DFT results

formula	system	method	remark	result
Si at the Σ7 (321)[-111] symmetric tilt grain boundary in fcc Ir	substituting for Ir, 3.62 solute atoms per nm²	PBEsol with spin–orbit coupling + Landauer transport	the same calculation in r2SCAN missed its lab check on pure metals' clean boundaries; the solute changed the boundary's structure; the functionals differ widely on the added resistance; may not be converged	excess specific resistance relative to the clean boundary -0.025 fΩ m²; resistance–area product (RA) 0.718 fΩ m²; mean reflection coefficient for electrons 57.8 %; Landauer–Büttiker conductance per unit area 0.8056 ×10¹⁵ S/m²
S substituting for Al at the Σ3 (111)[1-10] symmetric tilt grain boundary in CsCl-type NiAl	3.52 solute atoms per nm²	r2SCAN + Landauer transport	this method missed its lab check on pure metals' clean boundaries; may not be converged	excess specific resistance relative to the clean boundary 0.452 fΩ m²; resistance–area product (RA) 1.15 fΩ m²; mean reflection coefficient for electrons 55.4 %; Landauer–Büttiker conductance per unit area 0.4816 ×10¹⁵ S/m²
Mn at the Σ27 (115)[1-10] symmetric tilt grain boundary in fcc Cu	substituting for Cu, 3.01 solute atoms per nm²	r2SCAN + Landauer transport	this method missed its lab check on pure metals' clean boundaries; may depend on the cell's size; what a magnetic solute adds depends strongly on the functional; may not be converged; the boundary changed form in its last relaxation	excess specific resistance relative to the clean boundary 0.077 fΩ m²; resistance–area product (RA) 0.199 fΩ m²; mean reflection coefficient for electrons 18.3 %; Landauer–Büttiker conductance per unit area 0.9224 ×10¹⁵ S/m²
C replacing Si at a (110) twin boundary in NiSi (MnP-type)	1.47 solute atoms per nm²	r2SCAN + Landauer transport	this method missed its lab check on pure metals' clean boundaries	excess specific resistance relative to the clean boundary 0.36 fΩ m²; resistance–area product (RA) 1.53 fΩ m²; mean reflection coefficient for electrons 48.1 %; Landauer–Büttiker conductance per unit area 0.3143 ×10¹⁵ S/m²
S at the Σ3 (112)[1-10] symmetric tilt grain boundary in fcc Rh	interstitial, 5.65 solute atoms per nm²	r2SCAN + Landauer transport	this method missed its lab check on pure metals' clean boundaries; the solute changed the boundary's structure; the functionals differ widely on the added resistance; may not be converged	excess specific resistance relative to the clean boundary 0.121 fΩ m²; resistance–area product (RA) 0.488 fΩ m²; mean reflection coefficient for electrons 53.1 %; Landauer–Büttiker conductance per unit area 1.087 ×10¹⁵ S/m²
H solute at the bcc Mo Σ13 (431)[-111] STGB	interstitial, 3.95 solute atoms per nm²	PBEsol + Landauer transport	the same calculation in r2SCAN missed its lab check on pure metals' clean boundaries; may not be converged	excess specific resistance relative to the clean boundary -0.028 fΩ m²; resistance–area product (RA) 0.743 fΩ m²; mean reflection coefficient for electrons 47.6 %; Landauer–Büttiker conductance per unit area 0.6411 ×10¹⁵ S/m²
O at the symmetric tilt GB in hcp Ru with boundary plane (11-22) and tilt axis [1-100]	interstitial, 4.23 solute atoms per nm²	r2SCAN + Landauer transport	this method missed its lab check on pure metals' clean boundaries; may not be converged	excess specific resistance relative to the clean boundary 0.231 fΩ m²; resistance–area product (RA) 0.623 fΩ m²; mean reflection coefficient for electrons 51.1 %; Landauer–Büttiker conductance per unit area 0.8204 ×10¹⁵ S/m²
Cl in place of Ti at the (131) twin boundary in C54-phase TiSi2	1.37 solute atoms per nm², with a the shortest axis and c the longest	PBEsol + Landauer transport	the same calculation in r2SCAN missed its lab check on pure metals' clean boundaries; may not be converged	excess specific resistance relative to the clean boundary 0.020 fΩ m²; resistance–area product (RA) 1.94 fΩ m²; mean reflection coefficient for electrons 54.7 %; Landauer–Büttiker conductance per unit area 0.2820 ×10¹⁵ S/m²
Zn substituting for Ru at the Σ5 (310)[001] symmetric tilt grain boundary in CsCl-type RuAl	3.55 solute atoms per nm²	r2SCAN + Landauer transport	this method missed its lab check on pure metals' clean boundaries; may not be converged	excess specific resistance relative to the clean boundary -0.18 fΩ m²; resistance–area product (RA) 2.21 fΩ m²; mean reflection coefficient for electrons 74.3 %; Landauer–Büttiker conductance per unit area 0.3363 ×10¹⁵ S/m²
Cu substituting for Al at the asymmetric 31° grain boundary (-5 -3 4)/(-3 2 1) in θ-CuAl2	lowest arrangement found, 7.25 antisite atoms per nm²	PBEsol + Landauer transport	the same calculation in r2SCAN missed its lab check on pure metals' clean boundaries; includes any change in the boundary's own structure; may depend on the cell's size	excess specific resistance relative to the clean boundary 0.313 fΩ m²
C segregated to the Σ3 (111)[1-10] symmetric tilt GB in body-centred cubic W	interstitial, 1.44 solute atoms per nm²	PBEsol with spin–orbit coupling + Landauer transport	the same calculation in r2SCAN missed its lab check on pure metals' clean boundaries; may not be converged	excess specific resistance relative to the clean boundary -0.080 fΩ m²; resistance–area product (RA) 1.37 fΩ m²; mean reflection coefficient for electrons 51.9 %; Landauer–Büttiker conductance per unit area 0.3799 ×10¹⁵ S/m²